Relaxed structures from a DFT study of Cr on Si's site at the Si core of the basal 30° Shockley partial in SiC (P63mc)

They can include metastable forms and reference structures, such as a clean host or a free molecule. Learned potentials proposed many of the starting structures, and made any amorphous part.

The defect in the dipole's cell (C448CrSi447, charge -1, net moment 3 μB), relaxed in r2SCAN:
896
Lattice="19.1785 -20.1684 -0.681 18.2296 20.1684 0.7312 0 0 12.3107" pbc="T T T"
Si 11.869 0.266 0.045
C 24.375 -2.805 0.142
Si 20.809 -2.201 0.122
C 15.393 -0.329 0.084
C 17.273 -17.956 0.198
Si 20.836 -17.332 0.199
C 20.891 -5.354 0.233
Si 19.102 -4.729 0.223
C 19.043 -2.834 0.152
Si 15.489 -2.219 0.19
Si 26.154 -2.163 0.165
C 15.554 -15.434 0.291
C 20.889 -15.442 0.251
Si 19.114 -14.809 0.263
C 19.141 -12.913 0.292
C 24.502 -12.926 0.312
Si 15.585 -12.289 0.327
Si 20.925 -12.29 0.291
C 15.592 -10.404 0.325
C 20.931 -10.399 0.299
Si 17.368 -9.772 0.301
Si 22.713 -9.762 0.318
C 17.36 -7.879 0.281
C 22.702 -7.863 0.308
Si 15.581 -7.261 0.297
Si 20.917 -7.244 0.276
C 15.56 -5.376 0.269
C 26.261 -5.323 0.326
Si 13.781 -4.756 0.31
Si 24.459 -4.697 0.256
C 13.74 -2.862 0.274
Si 10.25 -2.318 0.337
C 13.807 -12.903 0.367
C 10.257 -10.392 0.428
C 26.287 -10.402 0.379
Si 12.036 -9.776 0.377
Si 28.071 -9.761 0.449
C 12.033 -7.893 0.356
Si 10.253 -7.287 0.418
Si 26.277 -7.216 0.376
C 10.249 -5.414 0.421
C 28.064 -7.851 0.475
Si 8.479 -4.785 0.496
Si 29.894 -4.693 0.528
C 8.487 -2.907 0.536
C 29.961 -2.84 0.537
C 31.677 -5.356 0.601
Si 8.668 0.249 0.592
C 3.224 -2.845 0.669
Si 5 -2.221 0.652
Si 31.73 -2.199 0.711
C 5.076 -0.327 0.75
Si 3.327 0.313 0.78
Si 35.423 0.32 0.846
C 31.884 -0.301 0.854
C 3.428 2.203 0.876
Si 7.051 2.789 0.939
Si 30.136 0.319 0.954
C 8.849 2.116 0.989
C 30.206 2.24 1.035
Si 33.739 2.843 0.97
C 7.091 4.686 0.996
Si 5.304 5.339 0.964
Si 7.112 7.863 1.038
Si 10.698 5.3 1.121
Si 32.018 5.373 1.075
C 10.69 7.213 1.122
Si 28.482 2.957 1.151
C 28.491 4.821 1.168
Si 26.712 5.414 1.243
C 26.709 7.295 1.233
Si 12.472 7.857 1.205
Si 28.488 7.901 1.175
C 12.464 9.756 1.216
Si 24.927 10.397 1.228
C 24.93 12.279 1.224
Si 12.473 12.927 1.25
C 24.997 2.251 1.316
C 12.498 4.685 1.258
C 23.182 4.751 1.322
Si 16.078 5.351 1.327
Si 21.406 5.371 1.342
C 16.053 7.246 1.283
C 21.384 7.264 1.309
Si 17.829 7.876 1.304
Si 23.155 7.894 1.285
C 17.819 9.765 1.293
C 23.15 9.775 1.266
Si 14.249 10.392 1.262
Si 19.597 10.399 1.293
C 14.255 12.289 1.284
C 19.606 12.292 1.301
Si 17.829 12.916 1.31
Si 23.16 12.907 1.271
C 17.857 14.805 1.342
C 23.176 14.791 1.302
Si 16.083 15.44 1.343
Si 21.412 15.431 1.339
Si 25.076 0.347 1.432
C 14.34 2.19 1.421
C 19.705 2.215 1.425
Si 12.524 2.788 1.353
Si 17.919 2.837 1.425
Si 23.225 2.861 1.37
C 17.865 4.726 1.357
C 16.14 17.334 1.407
Si 17.925 17.964 1.422
C 23.337 -0.298 1.518
Si 19.806 0.319 1.53
C 18.008 19.86 1.501
C 18.056 -0.321 1.571
Si 14.452 0.299 1.598
C 19.934 -17.959 1.724
Si 18.167 -17.329 1.745
C 16.389 -2.846 1.729
C 21.714 -2.823 1.685
C 27.02 -2.773 1.709
Si 18.146 -2.21 1.681
Si 23.487 -2.186 1.669
C 12.662 -0.351 1.693
C 18.217 -15.439 1.797
Si 16.446 -14.806 1.829
Si 21.793 -14.815 1.799
C 21.819 -12.916 1.828
Si 18.251 -12.29 1.835
Si 23.606 -12.293 1.848
C 18.259 -10.402 1.838
Si 20.038 -9.768 1.835
C 14.693 -7.881 1.845
C 20.028 -7.872 1.818
Si 18.246 -7.253 1.812
C 18.222 -5.365 1.775
C 23.574 -5.335 1.806
Si 16.439 -4.739 1.789
Si 21.777 -4.717 1.765
Si 12.827 -2.234 1.806
C 16.472 -12.912 1.857
Si 12.924 -12.277 1.916
C 12.927 -10.398 1.907
C 23.608 -10.397 1.864
Si 14.702 -9.772 1.867
Si 25.392 -9.757 1.908
C 25.383 -7.85 1.91
Si 12.913 -7.267 1.883
Si 23.595 -7.229 1.851
C 12.893 -5.38 1.866
Si 11.113 -4.759 1.943
Si 27.149 -4.642 1.865
Si 9.365 -9.777 1.976
C 9.363 -7.9 1.962
Si 7.59 -7.278 2.023
Si 28.961 -7.199 2.035
C 7.599 -5.401 2.046
C 28.965 -5.284 2.05
C 11.067 -2.832 1.95
Si 5.839 -4.751 2.106
Si 7.666 -2.259 2.118
Si 32.583 -4.716 2.165
C 5.878 -2.856 2.165
C 32.644 -2.823 2.242
Si 2.35 -2.209 2.219
Cr 28.972 -2.226 2.203
C 7.828 -0.367 2.196
Si 34.434 -2.202 2.274
C 2.424 -0.313 2.297
Si 0.669 0.319 2.321
Si 6.027 0.288 2.279
C 34.529 -0.305 2.375
Si 32.765 0.326 2.417
Si 27.657 0.527 2.366
C 6.127 2.175 2.446
Si 4.345 2.821 2.432
C 29.31 -0.24 2.525
C 32.85 2.221 2.505
C 4.396 4.714 2.488
Si 9.781 2.729 2.619
Si 31.093 2.859 2.576
C 9.792 4.647 2.625
C 31.128 4.752 2.62
Si 8.001 5.312 2.558
C 8.008 7.223 2.582
C 27.618 2.364 2.713
Si 29.371 5.414 2.698
C 29.377 7.294 2.706
Si 9.792 7.854 2.651
C 9.786 9.758 2.677
Si 11.567 10.401 2.745
Si 25.855 2.912 2.826
C 25.827 4.789 2.8
Si 13.396 5.332 2.798
Si 24.056 5.394 2.845
C 13.375 7.232 2.759
C 18.721 7.255 2.85
C 24.043 7.281 2.821
Si 15.155 7.868 2.81
Si 20.495 7.883 2.846
Si 25.819 7.9 2.778
C 15.145 9.759 2.807
C 20.487 9.77 2.83
C 25.816 9.776 2.759
Si 16.926 10.395 2.829
Si 22.263 10.401 2.81
C 11.566 12.307 2.773
C 16.934 12.291 2.844
C 22.269 12.29 2.812
Si 15.154 12.918 2.832
Si 20.497 12.914 2.841
C 11.607 2.136 2.895
C 22.355 2.229 2.928
Si 15.239 2.825 2.948
C 15.191 4.714 2.866
C 20.527 4.735 2.892
Si 18.746 5.36 2.889
C 15.184 14.808 2.866
C 20.52 14.801 2.872
Si 18.751 15.436 2.891
C 26.044 -0.248 2.982
Si 22.446 0.332 3.04
C 17.037 2.206 2.973
Si 20.578 2.846 2.95
C 18.801 17.33 2.95
C 15.402 -0.334 3.129
C 20.696 -0.311 3.088
Si 17.149 0.311 3.085
C 19.043 -2.834 3.234
Si 20.809 -2.2 3.206
Si 26.213 -2.125 3.223
C 17.274 -17.955 3.276
Si 20.837 -17.333 3.275
C 20.889 -15.442 3.329
Si 19.114 -14.809 3.34
C 15.561 -5.376 3.343
C 20.89 -5.354 3.313
Si 19.101 -4.729 3.302
Si 24.472 -4.687 3.342
C 13.741 -2.867 3.331
C 24.417 -2.788 3.253
Si 15.489 -2.222 3.255
Si 11.792 0.256 3.294
C 15.555 -15.433 3.368
C 13.807 -12.902 3.445
C 19.141 -12.913 3.369
C 24.5 -12.923 3.39
Si 15.585 -12.289 3.403
Si 20.925 -12.29 3.368
C 15.592 -10.403 3.4
C 20.931 -10.399 3.377
Si 17.368 -9.772 3.378
Si 22.713 -9.762 3.396
C 12.033 -7.893 3.433
C 17.36 -7.879 3.357
C 22.702 -7.863 3.387
Si 15.582 -7.262 3.374
Si 20.916 -7.244 3.355
C 26.272 -5.301 3.419
Si 13.782 -4.758 3.382
C 10.257 -10.39 3.507
C 26.288 -10.402 3.457
Si 12.037 -9.776 3.453
Si 28.07 -9.76 3.524
Si 10.253 -7.288 3.486
Si 26.281 -7.205 3.459
C 10.248 -5.417 3.492
C 28.064 -7.849 3.55
Si 8.477 -4.791 3.585
Si 29.915 -4.661 3.638
C 8.475 -2.917 3.647
Si 10.229 -2.316 3.597
C 31.684 -5.35 3.678
C 3.224 -2.844 3.74
Si 5.001 -2.221 3.721
C 30.055 -2.8 3.81
Si 31.783 -2.179 3.812
C 5.085 -0.326 3.794
Si 3.331 0.312 3.837
Si 8.594 0.263 3.841
Si 35.428 0.321 3.924
C 31.889 -0.282 3.961
Si 30.128 0.37 4.035
C 3.43 2.202 3.95
Si 7.037 2.804 4.023
Si 33.741 2.845 4.047
Si 5.3 5.345 4.043
C 8.813 2.139 4.085
C 30.219 2.26 4.133
C 7.083 4.696 4.075
Si 7.111 7.864 4.115
C 10.218 -0.506 4.159
Si 28.48 2.923 4.234
C 28.488 4.803 4.249
Si 10.7 5.3 4.196
Si 32.019 5.374 4.153
C 10.691 7.214 4.198
C 12.503 4.689 4.329
Si 26.714 5.411 4.32
C 26.71 7.293 4.311
Si 12.473 7.857 4.282
Si 28.488 7.904 4.252
C 12.465 9.756 4.292
C 23.151 9.775 4.344
Si 14.249 10.393 4.339
Si 24.928 10.398 4.305
C 24.93 12.281 4.3
Si 12.474 12.931 4.326
Si 23.16 12.908 4.346
C 24.998 2.26 4.391
Si 12.537 2.798 4.424
Si 23.226 2.862 4.445
C 17.864 4.725 4.435
C 23.182 4.753 4.399
Si 16.076 5.349 4.405
Si 21.406 5.372 4.419
C 16.052 7.245 4.361
C 21.384 7.264 4.387
Si 17.828 7.876 4.382
Si 23.155 7.895 4.362
C 17.819 9.765 4.371
Si 19.598 10.398 4.371
C 14.256 12.291 4.361
C 19.606 12.292 4.379
Si 17.829 12.916 4.388
C 17.858 14.804 4.421
C 23.176 14.792 4.375
Si 16.085 15.44 4.421
Si 21.412 15.431 4.414
Si 25.115 0.364 4.491
C 14.357 2.192 4.493
C 19.702 2.215 4.504
Si 17.916 2.835 4.503
C 16.144 17.335 4.486
Si 17.927 17.964 4.5
C 23.359 -0.288 4.582
Si 19.796 0.319 4.61
C 18.01 19.86 4.581
C 12.847 -0.366 4.749
C 18.038 -0.32 4.651
Si 14.536 0.298 4.66
C 19.937 -17.96 4.802
Si 18.169 -17.33 4.823
Si 21.78 -4.716 4.843
C 16.379 -2.842 4.808
C 21.722 -2.82 4.764
Si 18.139 -2.209 4.76
Si 23.496 -2.174 4.751
C 18.218 -15.439 4.875
Si 16.447 -14.806 4.907
Si 21.79 -14.811 4.877
C 16.471 -12.911 4.935
C 21.817 -12.914 4.906
Si 18.251 -12.29 4.913
Si 23.606 -12.292 4.927
C 18.258 -10.402 4.916
C 23.609 -10.396 4.942
Si 14.707 -9.778 4.945
Si 20.037 -9.768 4.913
C 14.704 -7.894 4.923
C 20.026 -7.872 4.896
Si 18.244 -7.253 4.89
Si 23.595 -7.229 4.928
C 12.926 -5.419 4.943
C 18.218 -5.364 4.853
C 23.576 -5.335 4.882
Si 16.434 -4.738 4.868
C 27.215 -2.725 4.857
Si 12.872 -2.261 4.88
Si 12.925 -12.276 4.994
C 12.928 -10.396 4.985
Si 25.393 -9.757 4.986
C 9.365 -7.892 5.041
C 25.385 -7.847 4.989
Si 12.93 -7.287 4.96
Si 11.153 -4.838 5.017
Si 27.194 -4.651 4.958
C 11.166 -3.009 5.019
Si 9.366 -9.773 5.054
Si 7.589 -7.279 5.102
Si 28.965 -7.214 5.107
C 7.591 -5.406 5.126
C 28.976 -5.316 5.125
Si 5.83 -4.757 5.185
Si 32.592 -4.712 5.242
C 5.846 -2.87 5.245
Si 7.603 -2.251 5.2
Si 29.062 -2.135 5.23
C 32.684 -2.822 5.335
Si 2.358 -2.209 5.297
C 7.616 -0.357 5.296
Si 34.455 -2.2 5.363
C 2.443 -0.313 5.373
Si 0.679 0.317 5.399
Si 5.93 0.304 5.37
C 29.181 -0.251 5.543
C 34.544 -0.303 5.456
Si 32.788 0.335 5.489
C 6.103 2.189 5.526
Si 4.334 2.832 5.511
C 32.858 2.227 5.588
C 4.389 4.721 5.566
Si 8.003 5.313 5.635
Si 9.8 2.742 5.686
Si 31.104 2.872 5.656
C 9.797 4.654 5.701
C 31.132 4.76 5.702
C 8.008 7.223 5.66
Si 9.793 7.854 5.728
C 27.594 2.373 5.785
Si 29.374 5.419 5.768
C 13.374 7.231 5.838
C 29.378 7.297 5.781
C 9.787 9.758 5.753
C 25.817 9.778 5.837
Si 11.569 10.399 5.822
C 11.57 12.303 5.849
C 10.245 -0.515 5.899
Si 25.84 2.924 5.9
C 15.189 4.714 5.947
C 25.823 4.796 5.879
Si 13.393 5.328 5.879
Si 24.053 5.398 5.922
C 18.722 7.255 5.927
C 24.043 7.283 5.899
Si 15.154 7.867 5.888
Si 20.495 7.883 5.924
Si 25.819 7.902 5.855
C 15.144 9.759 5.884
C 20.487 9.77 5.908
Si 16.926 10.395 5.907
Si 22.264 10.402 5.888
C 16.935 12.29 5.922
C 22.271 12.291 5.89
Si 15.155 12.918 5.91
Si 20.498 12.915 5.918
C 15.187 14.806 5.945
C 25.953 -0.284 6.039
C 11.638 2.155 5.955
C 22.358 2.23 6.005
Si 15.236 2.824 6.029
Si 20.579 2.846 6.027
C 20.528 4.736 5.969
Si 18.747 5.361 5.966
C 20.522 14.802 5.95
Si 18.753 15.437 5.969
C 18.805 17.332 6.03
Si 22.457 0.334 6.108
Si 27.599 0.552 6.147
C 17.034 2.207 6.055
C 15.393 -0.329 6.24
C 20.703 -0.311 6.16
Si 11.869 0.266 6.201
Si 17.144 0.312 6.183
C 19.045 -2.834 6.309
C 24.432 -2.799 6.323
Si 15.488 -2.219 6.345
Si 20.811 -2.199 6.281
Si 26.219 -2.138 6.321
C 17.276 -17.955 6.356
Si 20.836 -17.332 6.355
C 15.556 -15.432 6.449
C 20.889 -15.442 6.407
Si 19.114 -14.809 6.419
C 19.141 -12.913 6.447
Si 20.925 -12.29 6.446
C 17.36 -7.88 6.436
Si 20.916 -7.244 6.432
C 15.559 -5.376 6.424
C 20.891 -5.354 6.389
Si 19.102 -4.729 6.379
Si 24.473 -4.694 6.418
C 13.739 -2.863 6.429
C 13.807 -12.901 6.524
C 24.502 -12.926 6.467
Si 15.585 -12.288 6.483
C 15.592 -10.403 6.481
C 20.931 -10.399 6.455
C 26.288 -10.403 6.534
Si 12.037 -9.776 6.532
Si 17.368 -9.772 6.456
Si 22.713 -9.762 6.474
C 12.033 -7.893 6.511
C 22.702 -7.862 6.464
Si 15.581 -7.261 6.452
Si 26.284 -7.206 6.536
C 26.28 -5.296 6.495
Si 13.78 -4.756 6.465
Si 10.25 -2.318 6.492
C 10.257 -10.392 6.584
Si 28.071 -9.763 6.602
C 28.066 -7.853 6.626
Si 10.253 -7.287 6.573
C 10.249 -5.414 6.577
Si 8.479 -4.785 6.652
Si 29.896 -4.688 6.698
C 8.487 -2.907 6.691
Si 8.668 0.249 6.747
C 31.676 -5.345 6.754
C 3.224 -2.845 6.825
C 29.949 -2.795 6.784
Si 5 -2.221 6.808
Si 31.766 -2.19 6.859
C 5.077 -0.327 6.906
Si 3.328 0.313 6.936
C 31.891 -0.293 7.009
Si 35.429 0.322 7.005
C 3.428 2.203 7.031
Si 30.15 0.346 7.084
C 8.849 2.115 7.144
Si 7.051 2.789 7.094
Si 33.743 2.846 7.128
Si 5.304 5.339 7.119
C 30.208 2.247 7.195
C 7.091 4.686 7.151
Si 32.02 5.376 7.234
Si 7.112 7.863 7.193
Si 28.483 2.968 7.305
C 28.492 4.827 7.324
Si 10.698 5.3 7.276
C 10.69 7.213 7.277
Si 28.489 7.902 7.33
C 12.498 4.685 7.413
Si 26.712 5.417 7.398
C 16.053 7.247 7.438
C 26.709 7.296 7.388
Si 12.473 7.857 7.36
Si 23.155 7.895 7.44
C 12.465 9.756 7.37
C 17.819 9.765 7.448
C 23.15 9.775 7.422
Si 14.249 10.393 7.417
Si 19.598 10.399 7.448
Si 24.927 10.397 7.384
C 14.254 12.293 7.438
C 24.93 12.279 7.379
Si 12.472 12.931 7.403
Si 23.16 12.907 7.426
C 24.998 2.251 7.47
Si 12.524 2.788 7.508
Si 23.225 2.862 7.525
C 17.865 4.726 7.512
C 23.183 4.752 7.477
Si 16.078 5.351 7.482
Si 21.406 5.371 7.497
C 21.384 7.264 7.465
Si 17.829 7.877 7.459
C 19.606 12.292 7.456
Si 17.829 12.916 7.466
C 17.858 14.804 7.499
C 23.176 14.791 7.458
Si 16.086 15.44 7.5
Si 21.412 15.431 7.495
Si 25.077 0.348 7.586
C 14.34 2.19 7.576
C 19.704 2.216 7.58
Si 17.918 2.837 7.58
C 16.152 17.334 7.573
Si 17.932 17.964 7.583
C 18.055 -0.321 7.725
C 23.34 -0.298 7.673
Si 19.804 0.32 7.684
C 18.012 19.86 7.659
C 21.724 -2.823 7.839
Si 18.144 -2.21 7.835
Si 23.501 -2.183 7.829
C 12.662 -0.351 7.848
Si 14.451 0.299 7.753
C 19.935 -17.958 7.881
Si 18.169 -17.329 7.902
C 18.22 -5.365 7.929
Si 16.438 -4.739 7.944
Si 21.779 -4.718 7.92
C 16.388 -2.846 7.883
C 18.218 -15.439 7.954
Si 16.448 -14.806 7.986
Si 21.793 -14.815 7.954
C 16.472 -12.912 8.013
C 21.819 -12.916 7.983
Si 18.252 -12.29 7.991
Si 23.606 -12.293 8.004
C 18.259 -10.402 7.994
C 23.609 -10.397 8.019
Si 14.702 -9.772 8.022
Si 20.037 -9.768 7.99
C 14.693 -7.881 8.001
C 20.027 -7.873 7.973
Si 12.913 -7.267 8.038
Si 18.246 -7.253 7.967
Si 23.595 -7.23 8.006
C 12.893 -5.38 8.021
C 23.576 -5.336 7.959
Si 27.19 -4.652 8.044
C 27.205 -2.72 7.95
Si 12.827 -2.234 7.961
Si 12.924 -12.276 8.073
C 12.927 -10.398 8.063
Si 9.365 -9.777 8.132
Si 25.393 -9.758 8.062
C 9.363 -7.9 8.118
C 25.385 -7.849 8.063
Si 11.113 -4.759 8.099
C 11.066 -2.832 8.106
Si 7.59 -7.278 8.178
Si 28.963 -7.219 8.185
C 7.599 -5.401 8.201
C 28.974 -5.318 8.201
Si 5.84 -4.751 8.262
Si 32.582 -4.718 8.321
C 5.878 -2.856 8.321
Si 7.666 -2.259 8.273
Si 29.055 -2.157 8.306
C 32.64 -2.823 8.4
Si 2.353 -2.209 8.376
Si 34.437 -2.201 8.434
C 7.828 -0.367 8.351
Si 6.027 0.288 8.434
C 2.425 -0.313 8.453
C 34.528 -0.305 8.532
Si 0.671 0.319 8.479
Si 27.635 0.547 8.508
C 29.275 -0.289 8.625
Si 32.765 0.327 8.573
C 6.127 2.175 8.601
Si 4.345 2.82 8.587
C 4.396 4.713 8.643
C 32.85 2.22 8.663
Si 31.094 2.859 8.735
Si 8.001 5.311 8.713
C 8.008 7.222 8.737
Si 9.781 2.729 8.774
C 9.792 4.647 8.78
C 31.128 4.751 8.778
Si 9.793 7.853 8.806
C 9.787 9.756 8.831
C 27.62 2.367 8.867
Si 29.371 5.414 8.856
C 13.375 7.232 8.914
C 29.377 7.294 8.862
Si 25.819 7.9 8.934
C 25.816 9.776 8.915
Si 11.569 10.397 8.899
C 11.569 12.303 8.926
Si 25.852 2.913 8.982
C 15.191 4.714 9.022
C 20.527 4.736 9.048
C 25.828 4.789 8.955
Si 13.395 5.331 8.954
Si 18.746 5.361 9.044
Si 24.056 5.394 9
C 18.721 7.255 9.005
C 24.044 7.281 8.976
Si 15.154 7.868 8.965
Si 20.495 7.883 9.001
C 15.144 9.76 8.962
C 20.487 9.77 8.986
Si 16.926 10.396 8.985
Si 22.263 10.401 8.966
C 16.933 12.292 8.999
C 22.27 12.289 8.968
Si 15.153 12.919 8.988
Si 20.497 12.914 8.996
C 15.181 14.809 9.022
C 20.521 14.801 9.028
Si 18.753 15.436 9.048
C 26.049 -0.25 9.139
C 11.607 2.137 9.05
C 17.037 2.206 9.128
C 22.355 2.229 9.082
Si 15.239 2.825 9.104
Si 20.577 2.846 9.105
C 18.805 17.33 9.109
C 20.694 -0.311 9.24
Si 17.148 0.311 9.24
Si 22.444 0.333 9.194
C 15.402 -0.334 9.284
C 17.274 -17.956 9.432
Si 20.838 -17.333 9.431
C 19.04 -2.834 9.385
C 24.437 -2.79 9.398
Si 15.489 -2.222 9.41
Si 20.805 -2.2 9.355
Si 26.232 -2.124 9.419
Si 11.792 0.256 9.449
C 15.555 -15.434 9.525
C 20.89 -15.442 9.484
Si 19.114 -14.809 9.496
C 19.141 -12.914 9.525
C 24.499 -12.924 9.545
Si 20.925 -12.29 9.523
C 20.93 -10.399 9.532
Si 17.368 -9.773 9.533
C 17.36 -7.88 9.512
C 22.701 -7.866 9.54
Si 15.582 -7.262 9.529
Si 20.915 -7.245 9.509
C 15.56 -5.376 9.498
C 20.889 -5.356 9.465
Si 13.781 -4.758 9.538
Si 19.1 -4.729 9.456
Si 24.474 -4.691 9.495
C 13.74 -2.867 9.486
C 13.807 -12.903 9.601
Si 15.585 -12.289 9.559
C 15.592 -10.404 9.555
C 26.287 -10.406 9.611
Si 12.036 -9.776 9.608
Si 22.712 -9.764 9.551
C 12.033 -7.893 9.589
Si 10.253 -7.288 9.641
Si 26.281 -7.212 9.612
C 10.248 -5.417 9.647
C 26.275 -5.304 9.57
C 10.257 -10.391 9.662
Si 28.069 -9.766 9.679
C 28.063 -7.859 9.703
Si 8.477 -4.791 9.74
C 31.672 -5.348 9.833
Si 29.888 -4.695 9.78
C 8.475 -2.917 9.802
C 29.929 -2.802 9.846
Si 10.229 -2.316 9.753
C 3.226 -2.845 9.897
Si 5.002 -2.221 9.877
Si 31.744 -2.19 9.946
C 5.086 -0.326 9.949
Si 3.332 0.312 9.993
Si 8.595 0.263 9.997
C 31.862 -0.294 10.102
Si 35.425 0.32 10.081
C 3.431 2.202 10.106
Si 30.1 0.345 10.182
C 8.813 2.139 10.241
Si 7.037 2.804 10.179
Si 33.74 2.843 10.205
C 7.083 4.696 10.23
Si 5.3 5.344 10.198
C 10.218 -0.506 10.315
C 30.207 2.238 10.276
Si 32.019 5.373 10.31
Si 7.111 7.861 10.27
Si 28.474 2.918 10.395
C 28.486 4.798 10.406
Si 10.7 5.3 10.351
C 10.69 7.213 10.354
Si 12.473 7.856 10.437
Si 28.488 7.903 10.409
C 12.465 9.755 10.448
C 24.997 2.259 10.544
C 12.503 4.689 10.484
Si 26.714 5.41 10.477
C 16.052 7.245 10.516
C 21.384 7.264 10.542
C 26.71 7.292 10.466
Si 17.828 7.876 10.537
Si 23.155 7.894 10.517
C 17.819 9.765 10.526
C 23.151 9.775 10.499
Si 14.248 10.393 10.495
Si 19.597 10.399 10.526
Si 24.928 10.398 10.461
C 14.253 12.292 10.516
C 19.605 12.292 10.534
C 24.93 12.28 10.456
Si 12.47 12.928 10.482
Si 17.828 12.916 10.544
Si 23.16 12.908 10.502
C 23.177 14.791 10.53
C 14.357 2.192 10.648
Si 12.538 2.798 10.58
Si 23.225 2.862 10.6
C 17.864 4.725 10.591
C 23.182 4.752 10.554
Si 16.076 5.349 10.56
Si 21.406 5.371 10.574
C 17.856 14.805 10.576
Si 16.083 15.44 10.577
Si 21.413 15.431 10.57
C 16.142 17.334 10.643
C 23.354 -0.29 10.731
Si 25.111 0.364 10.65
C 19.702 2.215 10.659
Si 17.916 2.835 10.658
Si 17.927 17.964 10.657
C 18.008 19.859 10.736
C 18.038 -0.32 10.806
Si 14.537 0.298 10.816
Si 19.796 0.319 10.764
C 21.711 -2.822 10.906
Si 18.139 -2.209 10.913
Si 23.481 -2.179 10.893
C 12.847 -0.366 10.905
C 19.937 -17.96 10.958
Si 18.169 -17.331 10.979
C 18.218 -15.439 11.031
Si 21.79 -14.811 11.033
Si 18.244 -7.253 11.045
C 18.218 -5.364 11.008
C 23.571 -5.341 11.03
Si 16.434 -4.738 11.023
Si 21.776 -4.718 10.994
C 16.378 -2.842 10.962
C 27.177 -2.738 11.026
Si 12.873 -2.261 11.035
Si 16.447 -14.807 11.063
C 16.471 -12.912 11.09
C 21.817 -12.914 11.061
Si 12.924 -12.277 11.149
Si 18.251 -12.29 11.069
Si 23.605 -12.294 11.082
C 12.928 -10.397 11.141
C 18.258 -10.402 11.071
C 23.607 -10.399 11.097
Si 14.707 -9.778 11.1
Si 20.037 -9.768 11.068
Si 25.392 -9.761 11.139
C 14.704 -7.894 11.078
C 20.027 -7.873 11.051
C 25.382 -7.856 11.138
Si 12.93 -7.287 11.116
Si 23.594 -7.233 11.08
C 12.927 -5.419 11.098
Si 27.179 -4.661 11.12
Si 9.366 -9.773 11.21
C 9.365 -7.892 11.196
Si 11.154 -4.838 11.173
C 11.167 -3.009 11.175
Si 7.589 -7.279 11.257
Si 28.96 -7.223 11.261
C 7.591 -5.406 11.281
C 28.964 -5.332 11.274
Si 5.83 -4.757 11.34
Si 32.582 -4.718 11.399
C 5.846 -2.87 11.4
Si 7.603 -2.251 11.355
Si 29.013 -2.159 11.394
C 32.646 -2.827 11.471
Si 2.358 -2.209 11.453
Si 34.434 -2.202 11.508
C 7.617 -0.357 11.452
C 2.442 -0.313 11.529
Si 5.931 0.304 11.525
C 34.531 -0.306 11.605
Si 0.678 0.317 11.554
Si 32.771 0.324 11.644
C 29.166 -0.272 11.688
C 6.103 2.189 11.681
C 32.851 2.219 11.738
Si 4.335 2.832 11.667
C 4.389 4.721 11.722
Si 9.8 2.742 11.842
Si 31.095 2.857 11.809
Si 8.003 5.312 11.791
C 8.008 7.223 11.816
C 27.591 2.357 11.943
C 9.797 4.654 11.857
C 31.129 4.751 11.853
Si 29.372 5.415 11.925
C 29.378 7.294 11.936
Si 9.793 7.853 11.884
C 9.786 9.757 11.91
C 25.823 4.793 12.034
Si 13.393 5.328 12.035
C 13.374 7.23 11.994
Si 15.154 7.867 12.043
Si 25.819 7.901 12.01
C 15.144 9.759 12.04
C 25.817 9.777 11.992
Si 11.569 10.397 11.977
Si 22.264 10.401 12.043
C 11.568 12.3 12.005
C 22.27 12.291 12.045
C 10.245 -0.515 12.055
C 11.638 2.155 12.11
Si 25.841 2.919 12.057
C 15.189 4.713 12.102
C 20.528 4.735 12.125
Si 18.747 5.36 12.121
Si 24.053 5.396 12.078
C 18.722 7.255 12.082
C 24.043 7.282 12.054
Si 20.495 7.883 12.079
C 20.487 9.77 12.063
Si 16.926 10.395 12.062
C 16.933 12.291 12.077
Si 15.153 12.917 12.066
Si 20.497 12.915 12.073
C 15.182 14.807 12.099
C 20.522 14.802 12.105
Si 18.753 15.437 12.124
C 25.937 -0.291 12.195
C 17.034 2.206 12.21
C 22.359 2.229 12.16
Si 15.236 2.824 12.184
Si 20.58 2.845 12.182
C 18.805 17.331 12.184
C 20.702 -0.312 12.314
Si 17.145 0.311 12.338
Si 22.456 0.332 12.262
Si 27.593 0.528 12.316
